Simulation summary

| Crystal | System | Functional | Remark | Result |
|---|---|---|---|---|
| Ti/Mo(110) surface alloy with 0.25 ML Ti in the top layer | - | DFT-PBEsol | the added element's arrangement is assumed | workfunction 4.63 eV |
| aqueous conversion of [Ta(O2)3(H2O)2]⁻ (distorted dodecahedral, singlet, ligand bound by 6 O) to [Ta(H2O2)(O2)2(OH)2]⁻ (pentagonal bipyramidal, singlet, ligand bound by 4 O and 1 OH, protonated at O and coordinated O) | balanced by liquid water; ligand, in any protonation state: peroxide | PBE0-D3(BJ)/SMD//B3LYP-D4 with no outer waters | not checked against measurements | standard-state Gibbs free energy change (25 °C) 2.8 kJ/mol |
| gaseous SiI(NMe2)3 | name: tris(dimethylamino)iodosilane | ωB97X-D3(BJ) | - | zero-point energy 6.860 eV |
| surface-hydroxylated m-HfO2(-111) (2.3 OH_t and 2.3 OH_br per nm²) | C atom (bonded to 3 H and C) of intact adsorbed BuOH, areal coverage of 0.76 per square nanometer | HSE06 ΔSCF on r2SCAN+rVV10 geometries | not checked against measurements | core-level C 1s binding-energy shift (relative to C bonded to 3 H and C in gaseous BuOH) -0.15 eV |
| (111) face of silicon with Cl at a coverage of 5.2 nm⁻² substituting for H in an original termination of one H per outermost atom | recoil ejection of SiCl from the surface, SiCl recoiling as a unit along the outward normal, bound to the surface by 3 Si–Si bonds, its Si initially 2.07 Å below the uppermost atom, 1.15 nm² supercell at 0 K | r2SCAN molecular dynamics | not checked against measurements | outward translational energy of desorbed SiCl (estimated, 8.998 eV recoil) 0.43 eV |
| alpha-SnO | Ta on the Sn site, each chemical potential set to the energy per atom of the pure element | DFT-HSE06 | an unsure finite-size correction; a hybrid suits this metal reservoir poorly; not checked against measurements | defect formation energy at mid-gap -0.44 eV; ground-state defect charge for EF − EV = Eg/2 1 e; formation energy at the VBM for charge state +2 -0.74 eV; formation energy at the VBM for charge state +1 -0.61 eV |
| the gas-phase reaction Ti(CH3)Cl3 → TiCl3 + CH3 | - | rev-vdW-DF2//PBE0-D3(BJ) | - | reaction enthalpy at 298 K 251.5 kJ/mol |
| monoclinic (P21/c) Hf0.5Zr0.5O2 with Tb on 12.5% of the cation sites and compensating vacancies on 3.12% of the O sites | stress-free, one quasi-random Hf14Zr14Tb4O62 cell | DFT-HSE06 | not checked against measurements; 4f levels left out | calculated band gap Eg (counting any defect levels) 5.24 eV |